Computed values

formula  space group  system  functional  remark  result
quartz (silicon dioxide)  P3_221  Ge dopant on a Si site complexed with a Mg dopant on a Si site, charge -1, spin 1/2, about C1 symmetry, nucleus: Ge with 4 O at 1.73 to 1.74 Å, part of the defect, 1.74 Å from the atom with the most spin  HSE  HSE06, which gave the structure, may spread the hole too far  CQ(⁷³Ge) 21.0 MHz; quadrupolar asymmetry parameter ηQ 0.28; Voronoi atomic spin population ρ -0.005 electrons; l = 0 projected spin population in the atom's PAW sphere -0.005 electrons; atomic p spin population ρp (PAW sphere) -0.008 electrons; integrated d spin density inside the atomic PAW sphere 0.006 electrons
rutile germania  -  Y dopant on a Ge site, charge +1, spin 1, about C2v symmetry, nucleus: Ge with 6 O at 1.79 to 1.94 Å, 1.94 Å from the atom with the most spin, mean of 2 alike  r²SCAN on HSE06 geometries  -  CQ(⁷³Ge) 25.8 MHz; Voronoi atomic spin population ρ -0.009 electrons
monoclinic zirconium dioxide  P2_1/c  Ge dopant on a Zr site complexed with an O self-interstitial, charge +1, spin 1/2, about C1 symmetry, nucleus: Ge with 6 O at 1.84 to 1.97 Å, part of the defect, 2.69 Å from the atom with the most spin  HSE  -  CQ(⁷³Ge) -14.9 MHz; quadrupolar asymmetry parameter ηQ 0.26; Voronoi atomic spin population ρ -0.004 electrons; l = 0 projected spin population in the atom's PAW sphere -0.002 electrons; atomic p spin population ρp (PAW sphere) -0.004 electrons
beta-silicon nitride  P6_3/m  Ge dopant on a Si site complexed with a Si-on-N antisite, charge +2, spin 1/2, on the N site with 3 Si at a mean 1.74 Å, about Cs symmetry, nucleus: Ge with 5 N at 2.50 to 2.87 Å and 3 Si at 2.50 to 2.83 Å, part of the defect and with the most spin  HSE  -  CQ(⁷³Ge) -96.2 MHz; quadrupolar asymmetry parameter ηQ 0.39; Voronoi atomic spin population ρ 0.293 electrons; l = 0 projected spin population in the atom's PAW sphere 0.001 electrons; atomic p spin population ρp (PAW sphere) 0.175 electrons; integrated d spin density inside the atomic PAW sphere 0.009 electrons
sapphire (aluminum oxide)  -  Ge dopant on an Al site complexed with a Ge dopant on an Al site, charge +1, spin 1/2, about C3 symmetry, nucleus: Ge with 3 O at 1.89 Å, part of the defect and with the most spin  r²SCAN on HSE06 geometries  this charge is never the stable one  CQ(⁷³Ge) -18.4 MHz; Voronoi atomic spin population ρ 0.407 electrons
wurtzite GaN  P63mc  Ge on Ga's site next to interstitial N, charge +1, spin 1/2, about C1 symmetry, nucleus: Ge with 4 N at 1.80 to 1.88 Å, part of the defect, 2.66 Å from the atom with the most spin  PBEsol on HSE06 geometries  the sign means little, as η is near 1  CQ(⁷³Ge) 14.4 MHz
beta-gallium(III) oxide  C2/m  Ge dopant on a Ga site complexed with an O self-interstitial, charge 0, spin 1/2, on the Ga site with 4 O at a mean 1.84 Å, about C1 symmetry, nucleus: Ge with 5 O at 1.79 to 1.88 Å, part of the defect, 1.88 Å from the atom with the most spin  PBEsol on HSE06 geometries  this charge is never the stable one  CQ(⁷³Ge) -22.5 MHz; Voronoi atomic spin population ρ 0.000 electrons